{"formula": "SiH4 adsorbed on bare Si(111), with adatoms and rest atoms (2×2)", "case": "coverage 0.65 per nm², intact", "xc": "RPA+rSE@PBEsol//r2SCAN+rVV10", "remark": "not checked against measurements", "E_ads (negative for stable adsorption) [eV]": -0.22}
{"formula": "adsorbed NF3 on fluorinated monoclinic-phase HfO2(001) with a bridging F density of 7.6 nm⁻²", "case": "molecular adsorption, coverage 0.95 nm⁻²", "xc": "ωB97M-V//r2SCAN+rVV10", "remark": "not checked against measurements; one of several forms of this termination; the surface is metastable, as it has a lower form; at best metastable, as a reacted form is lower in r2SCAN+rVV10", "E_ads (negative for stable adsorption) [eV]": -0.52}
{"formula": "NH2/m-ZrO2(-111) (clean surface)", "case": "molecular adsorption, coverage 0.75 nm⁻²", "xc": "HSE06-D3//r2SCAN+rVV10", "remark": "not checked against measurements", "E_ads (negative for stable adsorption) [eV]": -1.17}
{"formula": "Hf(NEt2)4 adsorbed on bare β-Mo2N(001)", "case": "molecular adsorption, coverage 0.69 nm⁻²", "xc": "vdW-DF2", "remark": "the same calculation in r2SCAN+rVV10 missed its lab check; the surface is metastable, as it has a lower form", "E_ads (negative for stable adsorption) [eV]": -1.21}
{"formula": "atomic F adsorbate on Ge(110) capped with one H per top Ge atom", "case": "surface coverage 0.74 /nm²", "xc": "RPBE-D3//r2SCAN+rVV10", "remark": "not checked against measurements; at best metastable, as a reacted form is lower in r2SCAN+rVV10; a bond of the surface opens", "E_ads (negative for stable adsorption) [eV]": -2.88, "adsorption energy per half F2 molecule consumed, free F2 as reference [eV]": -1.91}
{"formula": "SiCl4 adsorbed on amorphous SiO2 with 2.1 OSiMe3 and 2.1 OH per nm²", "case": "molecular adsorption, coverage 0.69 nm⁻²", "xc": "RPA@PBEsol//r2SCAN+rVV10", "remark": "not checked against measurements; one small patch, and a learned potential made the glass", "E_ads (negative for stable adsorption) [eV]": -0.33}
{"formula": "MoOI on Mo(110) with 10.7 preadsorbed O atoms per nm²", "case": "1.12 nm² surface supercell", "xc": "rev-vdW-DF2", "remark": "this method missed its lab check on clean surfaces; the layer rearranges into a higher form than its reference, and a lower one may exist; the layer has a lower arrangement that the search missed", "adsorption energy (negative values indicate binding) [eV]": -4.83, "shift in adsorption energy vs. the clean surface (positive if weaker) [eV]": 1.74}
{"formula": "F* on Ru(0001) with 3.9 pre-adsorbed C* per nm²", "case": "1.02 nm² surface supercell", "xc": "rev-vdW-DF2", "remark": "this method missed its lab check on clean surfaces; the search may have missed a lower arrangement of the layer", "adsorption energy (negative values indicate binding) [eV]": -4.00, "shift in adsorption energy vs. the clean surface (positive if weaker) [eV]": 0.28}
{"formula": "Rh(Me-amd)(CO)2 adsorbed on Rh(111) precovered with 23.5 B per nm²", "case": "1.57 nm² cell, Me-amd: N,N'-dimethylacetamidinate", "xc": "rev-vdW-DF2", "remark": "this method missed its lab check on clean surfaces; the surface itself rearranges; an adsorbed state may be short-lived; the layer has a lower arrangement that the search missed; the search may have missed a lower arrangement of the layer", "adsorption energy (negative values indicate binding) [eV]": -2.83}
{"formula": "RuCp2 adsorbed on bare monoclinic WO3(001)", "case": "molecular adsorption, coverage 0.92 nm⁻²", "xc": "RPBE-D3//r2SCAN+rVV10", "remark": "not checked against measurements; the gap nearly closes, so it's sensitive to the cell and method", "E_ads (negative for stable adsorption) [eV]": -0.85}
{"formula": "Hf(NEtMe)4 adsorbed on a free monolayer of MoS2", "case": "molecular adsorption, coverage 0.72 nm⁻²", "xc": "rev-vdW-DF2//r2SCAN+rVV10", "remark": "not checked against measurements", "E_ads (negative for stable adsorption) [eV]": -0.84}
{"formula": "AlH(N(CH3)2)2 adsorbed on Al-terminated Al3Ta(110)", "xc": "RPBE//rev-vdW-DF2", "remark": "the same calculation in rev-vdW-DF2 missed its lab check", "adsorption energy (negative values indicate binding) [eV]": -1.71, "E_f (vs. Al(s), CH4(g), NH3(g), H2(g)) [eV]": 2.85}